Simulation summary

TaMoC2 (100) surface (Imm2), 7.4 Å film
functional: DFT (PBEsol)
specific surface energy: 3.2 J/m²

δ-WN (P-6m2), (11-20) surface, 8.5 Å film
functional: DFT-LDA
remark: doubtful: it includes the strain energy of another functional's geometry
specific surface energy: 2.3 J/m²

ordered Ga0.5Al0.5As (100) surface (Pmn21), 4.0 Å film
functional: r2SCAN meta-GGA
specific surface energy: 0.6 J/m²

CuPt-ordered In0.5Al0.5P (11-20) surface (R3m), 4.0 Å film
functional: DFT (PBE)
specific surface energy: 0.5 J/m²

BiPd (P63/mmc), (11-20) surface, 8.5 Å film
functional: DFT (PBE)
remark: doubtful: it includes the strain energy of another functional's geometry
specific surface energy: 0.7 J/m²

LuAuSn (F-43m), (110) surface, 7.1 Å film
functional: DFT (PBE)
specific surface energy: 1.2 J/m²

zinc-blende AlP (110) surface (F-43m), 7.7 Å film
functional: r2SCAN+D3(BJ)
remark: doubtful: it includes the strain energy of another functional's geometry
specific surface energy: 1.2 J/m²

YNbO4 (P2/c), (001) surface, 13.1 Å film
functional: revPBE
remark: doubtful: it includes the strain energy of another functional's geometry
specific surface energy: 0.6 J/m²

TaNbCN (Imm2), (100) surface, 4.5 Å film
functional: PET-MAD-S 1.6 (machine-learned potential)
specific surface energy: 3.3 J/m²

B8 MgTe (10-10) surface, 7.2 Å film
functional: PBE+D4
specific surface energy: 0.6 J/m²

Al3P2As (010) surface (Imm2), 11.7 Å film
functional: PW91
remark: doubtful: it includes the strain energy of another functional's geometry
specific surface energy: 0.9 J/m²

ordered AlP0.5As0.5 (11-20) surface (P3m1), 9.8 Å film
functional: SevenNet-l3i5 (machine-learned potential)
specific surface energy: 0.7 J/m²

In3AsSb2 (11-20) surface (P3m1), 9.0 Å film
functional: revPBE
remark: doubtful: it includes the strain energy of another functional's geometry
specific surface energy: 0.3 J/m²

breithauptite (NiSb) (P63/mmc), (10-10)-oriented surface, 10.2 Å film
functional: DFT-LDA
specific surface energy: 1.1 J/m²

Ta2V (110) surface (I4/mmm), 4.5 Å film
functional: DFT (PBEsol)
specific surface energy: 2.6 J/m²

Li4NH (110) surface (I41/a), 6.8 Å film
functional: PBE+D2
remark: doubtful: it includes the strain energy of another functional's geometry
specific surface energy: 1.1 J/m²

BiSb (R3m), (11-20) surface, 11.2 Å film
functional: revPBE
remark: doubtful: it includes the strain energy of another functional's geometry
specific surface energy: 0.3 J/m²

orthorhombic BaCl2 (001) surface (Pnma), 18.7 Å film
functional: PET-OMat-S (machine-learned potential)
specific surface energy: 0.2 J/m²

AlCu (11-20) surface (P-6m2), 11.0 Å film
functional: r2SCAN meta-GGA
remark: doubtful: the k-mesh, or the interpolation on it, may be too coarse
specific surface energy: 1.2 J/m²

L10 FePt (P4/mmm), (110) surface, 11.4 Å film
functional: EAM (force field)
specific surface energy: 2.7 J/m²

ε-FeSi (001) surface (P213), 6.6 Å film
functional: DFT (PBE)
remark: doubtful: it includes the strain energy of another functional's geometry
specific surface energy: 2.4 J/m²

CdGeN2 (11-20) surface (P3m1), 8.2 Å film
functional: PET-OMat-S (machine-learned potential)
specific surface energy: 0.5 J/m²

Y2ScGaN4 (11-20) surface (R3m), 4.9 Å film
functional: DFT (PBEsol)
specific surface energy: 2.4 J/m²

orthorhombic AgInS2 (010) surface, 8.2 Å film
functional: DFT-LDA
remark: doubtful: it includes the strain energy of another functional's geometry
specific surface energy: 0.5 J/m²

BaAg2As2 (100) surface (I4/mmm), 6.7 Å film
functional: DFT (PBE)
remark: doubtful: it includes the strain energy of another functional's geometry
specific surface energy: 0.8 J/m²

InGa2P2Sb (11-20) surface (P3m1), 6.1 Å film
functional: PET-OMAD-S (machine-learned potential)
specific surface energy: 0.5 J/m²

ordered Hg0.25Zn0.75S (11-20) surface (P3m1), 7.7 Å film
functional: PET-OMAD-S (machine-learned potential)
specific surface energy: 0.3 J/m²

rock-salt SrS (110) surface, 12.7 Å film
functional: SCAN
remark: doubtful: it includes the strain energy of another functional's geometry
specific surface energy: 0.9 J/m²

ordered TiSi0.5Ge0.5 (110) surface (P2/m), 9.1 Å film
functional: PET-MAD-S 1.6 (machine-learned potential)
specific surface energy: 1.3 J/m²

ordered Hf0.5Ti0.5Si2 (110) surface (F222), 4.3 Å film
functional: PET-OMat-S (machine-learned potential)
specific surface energy: 1.8 J/m²

KFe2As2 (101) surface (I4/mmm), 7.1 Å film
functional: PET-OMat-S (machine-learned potential)
specific surface energy: 0.8 J/m²

TaVC2 (110) surface (P4/mmm), 6.5 Å film
functional: DFT (PBE)
specific surface energy: 1.4 J/m²